Computed values

* SiO<sub>2</sub> on Si<sub>0.5</sub>Ge<sub>0.5</sub>(001) strained to the silicon lattice, Si dangling bond (backed by two Si and one Ge, a centre of the Pb family) near the interface, 0.9 Å into the Si0.5Ge0.5 from interface 1, total charge 0, reaction: Si-F + H2O → Si-OH + HF: HISS (remark: one path at one site in one model; the reactants have a lower arrangement; not checked against measurements) relative energy of the initial configuration (zero: neutral passivated defect alone + gaseous H<sub>2</sub>O) 0.16 eV
* a Si dangling bond (backed by three O) near the interface of SiO2 on Si(001), 3.1 Å into the amorphous SiO2 from interface 1, total charge 0, reaction: Si-Cl + H2O → Si-OH + HCl: RPBE (remark: one path at one site in one model; the reactants have a lower arrangement; not checked against measurements) relative energy of the initial configuration (zero: neutral passivated defect alone + gaseous H<sub>2</sub>O) 0.90 eV
* threefold-coordinated Si atom with one dangling bond and three Si neighbours, near the interface between HfO<sub>2</sub> and Si(001), 0.7 Å into the Si from interface 2, the lower (001) face of Si against HfO2, total charge 0, reaction: Si-F + H2O → Si-OH + HF: RPBE (remark: one path at one site in one model; an end point may not be fully relaxed; the path dips below its start; not checked against measurements) relative energy of the initial configuration (zero: neutral passivated defect alone + gaseous H<sub>2</sub>O) 0.09 eV
* a Si dangling bond (backed by three Si) near the interface of Al2O3 on Si(001), 0.5 Å into the Si from interface 2, the lower (001) face of Si against Al2O3, total charge 0, reaction: among the atoms of Si-Cl + H2O, a step that breaks Si-Cl, Al-O and O-H and forms Si-O, Al-Cl and O-H: HSE06 hybrid DFT (remark: one path at one site in one model; not checked against measurements) relative energy of the initial configuration (zero: neutral passivated defect alone + gaseous H<sub>2</sub>O) 0.33 eV
* Ga dangling bond back-bonded to three As atoms near the Al<sub>2</sub>O<sub>3</sub>/In<sub>0.5</sub>Ga<sub>0.5</sub>As(110) interface, 1.2 Å into the In0.5Ga0.5As from interface 1, the upper (110) face of In0.5Ga0.5As against Al2O3, total charge 0, reaction: Ga-H + H2O → Ga-OH + H2: r2SCAN meta-GGA (remark: one path at one site in one model; not checked against measurements) relative energy of the initial configuration (zero: neutral passivated defect alone + gaseous H<sub>2</sub>O) -0.56 eV, energy of the transition state with respect to a lone neutral passivated site and a free H<sub>2</sub>O molecule 0.26 eV
* SiO<sub>2</sub> on Si<sub>0.75</sub>Ge<sub>0.25</sub>(110) strained to the silicon lattice, Si dangling bond (backed by three Si, a centre of the Pb family) near the interface, 0.7 Å into the Si0.75Ge0.25 from interface 2, total charge 0, reaction: Si-H + H2O → Si-OH + H2: r2SCAN meta-GGA (remark: one path at one site in one model; the bonds that change differ from those named; the reactants have a lower arrangement; not checked against measurements) relative energy of the initial configuration (zero: neutral passivated defect alone + gaseous H<sub>2</sub>O) 0.49 eV